DFT results

We ran HSE03 on a 2D sheet of Sb2SSeTe (two layers, turned 180°, Te over Sb) and found that its theoretical lowest direct bandgap is 0.566 eV.
We ran r2SCAN+D3(BJ) on an atomically thin sheet of GaS (two monolayers stacked with a 180° twist, sulfur above gallium) and found that its theoretical lowest direct bandgap is 2.664 eV.
When an atomically thin sheet of PtS<sub>2</sub> (2L, θ = 180°, S atop S) is calculated with DFT (LDA), the theoretical lowest direct bandgap is 1.397 eV.
We ran HSE06@PBE on a sheet of MoSe2 (two layers, turned 180°, Se over Mo) and found that its theoretical lowest direct bandgap is 2.011 eV.
We ran PBE+D3(BJ) on an atomically thin sheet of ordered In<sub>0.5</sub>Ga<sub>0.5</sub>S (two monolayers stacked with a 180° twist, sulfur above gallium) and found that its theoretical lowest direct bandgap is 1.399 eV.
We ran PBE+D3(BJ) on an atomically thin sheet of CdF<sub>2</sub> (two monolayers stacked with a 180° twist, fluorine above cadmium) and found that its theoretical lowest direct bandgap is 3.287 eV.
We ran GFN1-xTB (tight binding) on a sheet of GeC (two layers, turned 180°, C over a hollow) and found that its theoretical lowest direct bandgap is 2.072 eV.
When an atomically thin sheet of HfSe<sub>2</sub> (180°-twisted bilayer with Se in the hollow position) is calculated with HSEsol, the theoretical lowest direct bandgap is 1.610 eV.
When an atomically thin sheet of BiSnSbTe<sub>4</sub> (two monolayers stacked with a 180° twist, tellurium above antimony) is calculated with HSE06@PBE, the theoretical lowest direct bandgap is 0.725 eV.
We ran PBE+D3 on an atomically thin sheet of SnSe<sub>2</sub> (bilayer, parallel stacking, Se over Sn) and found that its theoretical lowest direct bandgap is 0.850 eV.
We ran DFT (LDA) on an atomically thin sheet of PtSe<sub>2</sub> (2L, θ = 180°, Se atop Se) and found that its theoretical lowest direct bandgap is 0.975 eV.
When an atomically thin sheet of BiSbSeTe<sub>2</sub> is calculated with PBEsol+D3, the theoretical lowest direct bandgap is 1.007 eV.
We ran rev-vdW-DF2 on an atomically thin sheet of GeSe (180°-twisted bilayer with Ge in the hollow position) and found that its theoretical lowest direct bandgap is 1.616 eV.
We ran DFT-HSE06 on an atomically thin sheet of InTe (parallel-stacked bilayer, Te on top of Te) and found that its theoretical lowest direct bandgap is 1.927 eV.
When an atomically thin sheet of ordered In<sub>0.5</sub>Ga<sub>0.5</sub>Se (two monolayers stacked with a 180° twist, selenium above indium) is calculated with DFT-HSE06, the theoretical lowest direct bandgap is 1.881 eV.
We ran optB88-vdW on an atomically thin sheet of WS<sub>2</sub> (bilayer, parallel stacking, S over W) and found that its theoretical lowest direct bandgap is 1.768 eV.